Calculated properties

With DFT (r2SCAN), we obtain for Ir2YP2(100) (P4/nmm) (6.1 Å film) a surface energy σ of 1.38 J/m².
Experimentally, Co (Fm-3m) has a mean surface energy of 2.282 J/m² (high temperature, near melting point). Calculations on the (0001) surface of Co (P6/mmm) (4.0 Å film) with DFT (LDA) yield a surface energy σ of 3.34 J/m².
Calculations on the (100) surface of Cu7GaSi2 (I4/mmm) (7.9 Å film) with DFT (r2SCAN) (remark: doubtful: the cells may differ in a second way, such as a distortion that only some of them made, so their differences needn't come from the stated change) yield a surface energy σ of 1.16 J/m².
With PET-OMat-S (machine-learned potential), we obtain for Hf2Se3(010) (C2/c) (11.1 Å film) a surface energy σ of 0.51 J/m².
With BEEF-vdW, we obtain for MoTi4(010) (P21/m) (6.5 Å film) (remark: doubtful: it includes the strain energy of another functional's geometry) a surface energy σ of 2.01 J/m².
Calculations on WCs2Br6(110) (Fm-3m) (11.2 Å film) with mBEEF (remark: doubtful: it includes the strain energy of another functional's geometry) yield a surface energy σ of 0.13 J/m².
Calculations on WTa10(001) (C2/m) (12.3 Å film) with DFT (r2SCAN) yield a surface energy σ of 2.96 J/m².
Calculations on W3GeSi5(110) (I4mm) (4.6 Å film) with DFT (r2SCAN) yield a surface energy σ of 2.24 J/m².
Calculations on PtFe2Mn(100) (I4/mmm) (5.4 Å film) with HSE12s (remark: not the ground state; doubtful: it includes the strain energy of another functional's geometry) yield a surface energy σ of 1.39 J/m².
Calculations on the (110) surface of FeSi2 (Fm-3m) (3.8 Å film) with DFT (LDA) yield a surface energy σ of 1.92 J/m².
Calculations on Ni7Co2Fe3(001) (C2) (6.0 Å film) with BEEF-vdW (remark: doubtful: it includes the strain energy of another functional's geometry) yield a surface energy σ of 2.15 J/m².
Calculations on the (110) surface of Sc2S (P4/nmm) (10.2 Å film) with hybrid DFT (HSE06) (remark: doubtful: it includes the strain energy of another functional's geometry) yield a surface energy σ of 0.86 J/m².
Calculations on TaHf2Ge6(001) (C222) (20.7 Å film) with DFT (PBEsol) yield a surface energy σ of 1.79 J/m².
With DFT (r2SCAN), we obtain for Ni2CoSi6(100) (C2/m) (7.6 Å film) a surface energy σ of 1.56 J/m².
With DFT (r2SCAN), we obtain for the (10-10) surface of Mg3Ir2PdIn3 (P-62m) (19.9 Å film) a surface energy σ of 1.33 J/m².
With r2SCAN+D3(BJ), we obtain for SnAg5Sc6(001) (Immm) (21.7 Å film) a surface energy σ of 1.55 J/m².